- Cs2SiS3 (C2/m), temp. 300 K: r²SCAN+rVV10 frequency ω at which the normalized cumulative κ_L of 100 nm grains reaches 50% 30 cm⁻¹, frequency ω at which the normalized cumulative κ_L of 100 nm grains reaches 90% 101 cm⁻¹
- Na2GeTeO6 (P-31c), temp. 300 K: DFT-r2SCAN frequency ω at which the normalized cumulative κ_L of 100 nm grains reaches 50% 95 cm⁻¹, frequency ω at which the normalized cumulative κ_L of 100 nm grains reaches 90% 239 cm⁻¹
- α-Ce2S3 (Pnma), at 300 K: DFT-r2SCAN frequency ω at which the normalized cumulative κ_L of 100 nm grains reaches 50% 63 cm⁻¹, frequency ω at which the normalized cumulative κ_L of 100 nm grains reaches 90% 134 cm⁻¹
- Ba4AgAuO6 (Cmcm), at 600 K: DFT-r2SCAN frequency ω at which the normalized cumulative κ_L of 100 nm grains reaches 50% 47 cm⁻¹, frequency ω at which the normalized cumulative κ_L of 100 nm grains reaches 90% 207 cm⁻¹
- orthorhombic perovskite dysprosium cobaltite, temp. 600 K: r²SCAN+U frequency ω at which the normalized cumulative κ_L of 100 nm grains reaches 50% 81 cm⁻¹, frequency ω at which the normalized cumulative κ_L of 100 nm grains reaches 90% 312 cm⁻¹
- ZrTaVO6 (P4_2nm), temp. 600 K: r²SCAN+U frequency ω at which the normalized cumulative κ_L of 100 nm grains reaches 50% 81 cm⁻¹, frequency ω at which the normalized cumulative κ_L of 100 nm grains reaches 90% 260 cm⁻¹
- SrAuO2 (C2/m), temp. 600 K: DFT-r2SCAN frequency ω at which the normalized cumulative κ_L of 100 nm grains reaches 50% 64 cm⁻¹, frequency ω at which the normalized cumulative κ_L of 100 nm grains reaches 90% 365 cm⁻¹
- tungsten diselenide (P6_3mc), temp. 600 K: r²SCAN+rVV10 frequency ω at which the normalized cumulative κ_L of 100 nm grains reaches 50% 77 cm⁻¹, frequency ω at which the normalized cumulative κ_L of 100 nm grains reaches 90% 117 cm⁻¹
- CuMnCr4Se8 (F-43m), temp. 600 K: DFT-r2SCAN frequency ω at which the normalized cumulative κ_L of 100 nm grains reaches 50% 53 cm⁻¹, frequency ω at which the normalized cumulative κ_L of 100 nm grains reaches 90% 113 cm⁻¹
- Mn2Ge3O8 (C2/m), temp. 600 K: r²SCAN+U frequency ω at which the normalized cumulative κ_L of 100 nm grains reaches 50% 90 cm⁻¹, frequency ω at which the normalized cumulative κ_L of 100 nm grains reaches 90% 276 cm⁻¹
- CoRh2O4 (Fd-3m), at 300 K: r²SCAN+U frequency ω at which the normalized cumulative κ_L of 100 nm grains reaches 50% 125 cm⁻¹, frequency ω at which the normalized cumulative κ_L of 100 nm grains reaches 90% 243 cm⁻¹
- ordered W0.5Mo0.5Te1.5Se0.5 (P3m1), temp. 300 K: r²SCAN+rVV10 frequency ω at which the normalized cumulative κ_L of 100 nm grains reaches 50% 67 cm⁻¹, frequency ω at which the normalized cumulative κ_L of 100 nm grains reaches 90% 105 cm⁻¹